First-principles data

With PBE, we obtain for Li3Ag (space group Fm-3m) an elastic constant C44 of 20.12 GPa and a Poisson's ratio (Hill average) of 0.364.
Calculations on the indium gallium aluminum arsenide InGaAlAs₃ (space group P3m1) with GFN1-xTB (tight binding) yield an elastic constant C44 of 14.96 GPa.
Calculations on TiSn2S3Se3 (space group P3m1) with PET-OMat-S+D3(BJ) (machine-learned potential) yield an elastic constant C44 of 10.67 GPa.
Calculations on the cesium lithium gallium iodide Cs₂LiGaI₆ (space group P4/mmm) with MACE-MPA-0 (machine-learned potential) yield an elastic constant C44 of 3.13 GPa.